First-principles data

According to G₀W₀@r2SCAN (with r2SCAN's spin-orbit coupling added), LiYCd2Te4 (No. 164) has a minimum vertical band gap from one-shot GW with spin-orbit coupling of 2.10 eV and a computed direct QP gap minus fundamental QP gap (G_0W_0, SOC included) of 0.21 eV. According to G₀W₀@r2SCAN, MgBe2N2 (P-3m1) has a minimum vertical band gap from one-shot GW with spin-orbit coupling of 7.38 eV and a computed direct QP gap minus fundamental QP gap (G_0W_0, SOC included) of 1.16 eV. At the G₀W₀@r2SCAN (with r2SCAN's spin-orbit coupling added) level, K4AuI3 (Cmmm) shows a minimum vertical band gap from one-shot GW with spin-orbit coupling of 5.41 eV and a computed direct QP gap minus fundamental QP gap (G_0W_0, SOC included) of 0.00 eV. At the G₀W₀@r2SCAN (with r2SCAN's spin-orbit coupling added) level, polar orthorhombic zirconium oxide shows a minimum vertical band gap from one-shot GW with spin-orbit coupling of 5.97 eV and a computed direct QP gap minus fundamental QP gap (G_0W_0, SOC included) of 0.17 eV. According to G₀W₀@r2SCAN (with r2SCAN's spin-orbit coupling added), ordered ZnSe0.75S0.25 (No. 215) has a minimum vertical band gap from one-shot GW with spin-orbit coupling of 2.79 eV and a computed direct QP gap minus fundamental QP gap (G_0W_0, SOC included) of 0.00 eV. At the G₀W₀@r2SCAN (with r2SCAN's spin-orbit coupling added) level, LiGa2SbTe2 (I-4m2) shows a minimum vertical band gap from one-shot GW with spin-orbit coupling of 1.16 eV and a computed direct QP gap minus fundamental QP gap (G_0W_0, SOC included) of 0.00 eV. According to G₀W₀@r2SCAN (with r2SCAN's spin-orbit coupling added), beryllium telluride (No. 216) has a minimum vertical band gap from one-shot GW with spin-orbit coupling of 4.74 eV and a computed direct QP gap minus fundamental QP gap (G_0W_0, SOC included) of 1.80 eV. According to G₀W₀@r2SCAN, BP3O6N2 (No. 5) has a minimum vertical band gap from one-shot GW with spin-orbit coupling of 9.40 eV and a computed direct QP gap minus fundamental QP gap (G_0W_0, SOC included) of 0.56 eV. At the G₀W₀@r2SCAN (with r2SCAN's spin-orbit coupling added) level, ZnGaON (P3m1) shows a minimum vertical band gap from one-shot GW with spin-orbit coupling of 3.08 eV and a computed direct QP gap minus fundamental QP gap (G_0W_0, SOC included) of 0.00 eV. According to G₀W₀@r2SCAN (with r2SCAN's spin-orbit coupling added), Li7I8 (C2) has a minimum vertical band gap from one-shot GW with spin-orbit coupling of 4.10 eV and a computed direct QP gap minus fundamental QP gap (G_0W_0, SOC included) of 0.25 eV. According to G₀W₀@r2SCAN (with r2SCAN's spin-orbit coupling added), andalusite-type Al2GeO5 has a minimum vertical band gap from one-shot GW with spin-orbit coupling of 7.18 eV and a computed direct QP gap minus fundamental QP gap (G_0W_0, SOC included) of 0.00 eV. According to G₀W₀@r2SCAN (with r2SCAN's spin-orbit coupling added), PtIn2Se4 (No. 87) has a minimum vertical band gap from one-shot GW with spin-orbit coupling of 2.61 eV and a computed direct QP gap minus fundamental QP gap (G_0W_0, SOC included) of 0.25 eV. According to G₀W₀@r2SCAN (with r2SCAN's spin-orbit coupling added), Ca4Ta2O9 (No. 165) has a minimum vertical band gap from one-shot GW with spin-orbit coupling of 6.99 eV and a computed direct QP gap minus fundamental QP gap (G_0W_0, SOC included) of 0.00 eV. According to G₀W₀@r2SCAN (with r2SCAN's spin-orbit coupling added), wurtzite InAs (P63mc) has a minimum vertical band gap from one-shot GW with spin-orbit coupling of 0.30 eV and a computed direct QP gap minus fundamental QP gap (G_0W_0, SOC included) of 0.00 eV. At the G₀W₀@r2SCAN (with r2SCAN's spin-orbit coupling added) level, MgAl2SiAs4 (No. 82) shows a minimum vertical band gap from one-shot GW with spin-orbit coupling of 2.11 eV and a computed direct QP gap minus fundamental QP gap (G_0W_0, SOC included) of 0.05 eV. At the G₀W₀@r2SCAN level, Ca3MgB8O16 (No. 7) shows a minimum vertical band gap from one-shot GW with spin-orbit coupling of 9.09 eV and a computed direct QP gap minus fundamental QP gap (G_0W_0, SOC included) of 0.15 eV. At the G₀W₀@r2SCAN (with r2SCAN's spin-orbit coupling added) level, Cs2Bi2V2WO12 (No. 15) shows a minimum vertical band gap from one-shot GW with spin-orbit coupling of 4.80 eV and a computed direct QP gap minus fundamental QP gap (G_0W_0, SOC included) of 0.00 eV. According to G₀W₀@r2SCAN (with r2SCAN's spin-orbit coupling added), Lu2TiO5 (No. 63) has a minimum vertical band gap from one-shot GW with spin-orbit coupling of 5.32 eV and a computed direct QP gap minus fundamental QP gap (G_0W_0, SOC included) of 0.06 eV. At the G₀W₀@r2SCAN (with r2SCAN's spin-orbit coupling added) level, MgHgSeS (No. 160) shows a minimum vertical band gap from one-shot GW with spin-orbit coupling of 1.39 eV and a computed direct QP gap minus fundamental QP gap (G_0W_0, SOC included) of 0.00 eV. According to G₀W₀@r2SCAN, wurtzite BP (P63mc) has a minimum vertical band gap from one-shot GW with spin-orbit coupling of 3.80 eV and a computed direct QP gap minus fundamental QP gap (G_0W_0, SOC included) of 1.90 eV. At the G₀W₀@r2SCAN level, Si2O(BO3)2 (No. 150) shows a minimum vertical band gap from one-shot GW with spin-orbit coupling of 9.74 eV and a computed direct QP gap minus fundamental QP gap (G_0W_0, SOC included) of 0.17 eV. At the G₀W₀@r2SCAN (with r2SCAN's spin-orbit coupling added) level, BeGa2S4 (No. 82) shows a minimum vertical band gap from one-shot GW with spin-orbit coupling of 4.41 eV and a computed direct QP gap minus fundamental QP gap (G_0W_0, SOC included) of 0.00 eV. At the G₀W₀@r2SCAN (with r2SCAN's spin-orbit coupling added) level, ZnBeSe2 (P-4m2) shows a minimum vertical band gap from one-shot GW with spin-orbit coupling of 3.85 eV and a computed direct QP gap minus fundamental QP gap (G_0W_0, SOC included) of 0.00 eV. According to G₀W₀@r2SCAN (with r2SCAN's spin-orbit coupling added), ordered ZnSe0.5S0.5 (No. 115) has a minimum vertical band gap from one-shot GW with spin-orbit coupling of 3.00 eV and a computed direct QP gap minus fundamental QP gap (G_0W_0, SOC included) of 0.00 eV. According to G₀W₀@r2SCAN (with r2SCAN's spin-orbit coupling added), ordered Ge0.25Si0.75C (No. 26) has a minimum vertical band gap from one-shot GW with spin-orbit coupling of 3.84 eV and a computed direct QP gap minus fundamental QP gap (G_0W_0, SOC included) of 0.41 eV. At the G₀W₀@r2SCAN (with r2SCAN's spin-orbit coupling added) level, Cs2AlTi2BO8 (No. 122) shows a minimum vertical band gap from one-shot GW with spin-orbit coupling of 6.93 eV and a computed direct QP gap minus fundamental QP gap (G_0W_0, SOC included) of 0.00 eV. According to G₀W₀@r2SCAN (with r2SCAN's spin-orbit coupling added), pseudowollastonite-type strontium metagermanate (No. 15) has a minimum vertical band gap from one-shot GW with spin-orbit coupling of 6.49 eV and a computed direct QP gap minus fundamental QP gap (G_0W_0, SOC included) of 0.06 eV. At the G₀W₀@r2SCAN (with r2SCAN's spin-orbit coupling added) level, GeSi2O6 (No. 145) shows a minimum vertical band gap from one-shot GW with spin-orbit coupling of 8.40 eV and a computed direct QP gap minus fundamental QP gap (G_0W_0, SOC included) of 0.00 eV. At the G₀W₀@r2SCAN (with r2SCAN's spin-orbit coupling added) level, zinc tin diphosphide (No. 26) shows a minimum vertical band gap from one-shot GW with spin-orbit coupling of 1.46 eV and a computed direct QP gap minus fundamental QP gap (G_0W_0, SOC included) of 0.00 eV. At the G₀W₀@r2SCAN (with r2SCAN's spin-orbit coupling added) level, ZnAl2Te4 (I-4) shows a minimum vertical band gap from one-shot GW with spin-orbit coupling of 2.74 eV and a computed direct QP gap minus fundamental QP gap (G_0W_0, SOC included) of 0.00 eV. According to G₀W₀@r2SCAN, layered alpha-lithium metaaluminate has a minimum vertical band gap from one-shot GW with spin-orbit coupling of 10.24 eV and a computed direct QP gap minus fundamental QP gap (G_0W_0, SOC included) of 0.11 eV. According to G₀W₀@r2SCAN (with r2SCAN's spin-orbit coupling added), stannous sulfide (No. 198) has a minimum vertical band gap from one-shot GW with spin-orbit coupling of 2.31 eV and a computed direct QP gap minus fundamental QP gap (G_0W_0, SOC included) of 0.04 eV.